near-interface Zn_Hf in an a-HfO₂/a-InGaZn₄O₇ stack (interface 2, depth 1.9 Å into a-HfO₂, 8 oxygen neighbors) was studied in HISS (remark: one site in one model; shallow levels aren't counted; includes a wider rearrangement of the stack), where its stable charge with the Fermi level at the VBM of amorphous InGaZn4O7 equals 0.00 e and its stable charge with the Fermi level at the CBM of amorphous InGaZn4O7 equals -2 e. Within HSE, O_i near the a-Al₂O₃/a-InGaZn₄O₇ interface (5.1 Å from interface 1 in a-Al₂O₃, bonded to 3 Al for q = 0 and to 3 Al for q = -2) (remark: one site in one model; shallow levels aren't counted; the defect moves or rebonds away from this site) is found to have a stable charge with the Fermi level at the VBM of amorphous InGaZn4O7 of 0.00 e and a stable charge with the Fermi level at the CBM of amorphous InGaZn4O7 of -2 e.